First-principles data

Within PET-OMat-S (machine-learned potential), HfTaC₂ (space group #123) is found to have an elastic constant C44 of 168.6 GPa, a Poisson's ratio (Hill average) of 0.212, a longitudinal speed of sound in a polycrystal of 6.260 km/s, a transverse speed of sound in a polycrystal of 3.783 km/s and an elastic Debye temperature of 546.9 K.
MgSn5O6 (space group P4mm) was studied in SevenNet-0+D3(BJ) (machine-learned potential), where its elastic constant C44 equals 1.26 GPa and its Poisson's ratio (Hill average) equals 0.294.
RbCsF₂ (space group #123) was studied in PET-MAD-S 1.6 (machine-learned potential), where its elastic constant C44 equals 8.35 GPa, its Poisson's ratio (Hill average) equals 0.294, its longitudinal speed of sound in a polycrystal equals 3.168 km/s, its transverse speed of sound in a polycrystal equals 1.710 km/s and its elastic Debye temperature equals 194.5 K.
Hg₅S₃Te₂ (space group #160) was studied in PET-OMat-S (machine-learned potential), where its elastic constant C44 equals 12.27 GPa, its Poisson's ratio (Hill average) equals 0.346, its longitudinal speed of sound in a polycrystal equals 2.830 km/s, its transverse speed of sound in a polycrystal equals 1.374 km/s and its elastic Debye temperature equals 146.5 K.
Bi₂Ni₂TiSr (space group #160) was studied in PET-OMat-S (machine-learned potential), where its elastic constant C44 equals 32.58 GPa, its Poisson's ratio (Hill average) equals 0.269, its longitudinal speed of sound in a polycrystal equals 3.609 km/s, its transverse speed of sound in a polycrystal equals 2.030 km/s and its elastic Debye temperature equals 236.2 K.
Within SevenNet-l3i5 (machine-learned potential), Zr₂Rb₂O₅ (space group #123) is found to have an elastic constant C44 of 35.54 GPa, a Poisson's ratio (Hill average) of 0.316, a longitudinal speed of sound in a polycrystal of 5.418 km/s, a transverse speed of sound in a polycrystal of 2.810 km/s and an elastic Debye temperature of 361.7 K.
Within PET-OMat-S (machine-learned potential), Zr₂Hf₂CN₃ (space group #187) is found to have an elastic constant C44 of 71.48 GPa.
Zn₃Mg₂O₅ (space group #160) was studied in MACE-MPA-0 (machine-learned potential), where its elastic constant C44 equals 38.43 GPa, its Poisson's ratio (Hill average) equals 0.341, its longitudinal speed of sound in a polycrystal equals 6.496 km/s, its transverse speed of sound in a polycrystal equals 3.191 km/s and its elastic Debye temperature equals 461.9 K.